First-principles data

Formula & Symmetry & Functional & Remark & Result \\
\hline
SrCu2Sn2 & I4/mmm & DFT-r2SCAN & - & volume-specific absorption cross-section σ_abs/V of a small sphere in H₂O (400–700 nm) 16 μm²/μm³; volume-specific absorption cross-section σ_abs/V of a small sphere in H₂O (700–1350 nm) 11 μm²/μm³ \\
Co2Nb9S6 & P-62m & DFT-r2SCAN & metallic, and in good metals electrons carry most of the heat & ratio of bulk to shear moduli (K/G) 2.12; longitudinal sound velocity v_L 5.70 km/s; speed of sound (transverse waves) 3.07 km/s; v_m 3.42 km/s; Debye temperature (Θ_D) 387 K; minimum phonon thermal conductivity 0.95 W/(m K) \\
tetragonal Y2Co4Si3P & P4mm & DFT-r2SCAN & - & density 6.15 g cm⁻³ \\
TiPd8 & I4/mmm & DFT-r2SCAN & - & free-carrier plasma frequency 4.93 eV; rms band velocity at the Fermi level 3.91 ×10⁵ m/s; bulk resistivity × electron mean free path 9.79 ×10⁻¹⁶ Ω m²; smallest principal plasma frequency 4.77 eV; ω_p,max 5.01 eV; product of resistivity and electron mean free path along the most favourable axis 9.57 ×10⁻¹⁶ Ω m² \\
hexagonal Ti6SiSb2 & P-62m & DFT-r2SCAN & - & reflectance dip wavelength 480 nm; minimum reflectance of the dip 42 % \\
tetragonal Ag6CuSe4 & I-42m & DFT-r2SCAN & - & zz component of the Cu electric-field-gradient tensor in its principal axis system -0.06 ×10²¹ V/m²; asymmetry parameter of the electric field gradient at Cu 0.00; magnitude of the Cu quadrupole coupling constant 0.298 MHz; highest ν_NQR(Cu) 0.149 MHz; zz component of the Se electric-field-gradient tensor in its principal axis system -9.62 ×10²¹ V/m²; asymmetry parameter of the electric field gradient at Se 0.21 \\
La2Cd3Sn3 & Pmmm & DFT-r2SCAN & - & DOS at E_F 0.48 per eV per atom \\
tetragonal Fe5NiSi2 & P-4m2 & DFT-r2SCAN & - & Ni magnetic moment 0.50 Bohr magnetons; Si magnetic moment -0.06 Bohr magnetons \\
monoclinic Ga2ZrBr4Cl2 & C2/m & r²SCAN+rVV10 & - & energy above the hull (EAH) 65 meV atom⁻¹; cohesive energy 3.54 eV/atom; density 3.81 g cm⁻³ \\
orthorhombic Zr3TaC4 & Cmmm & DFT-r2SCAN & - & DOS at E_F with SOC 0.19 per eV per atom; E_coh (SOC) 7.80 eV/atom \\
YSc6Zr & P-6m2 & DFT-r2SCAN & - & interband imaginary permittivity ε″ at 3 eV 11; interband imaginary permittivity ε″ at 5 eV 4.0 \\
orthorhombic BaAu5Ga2 & Immm & DFT-r2SCAN & - & lightness in the CIE L*a*b* color space 86; color coordinate a* -4; b* value 7; colour coordinate C* (CIELAB) 8 \\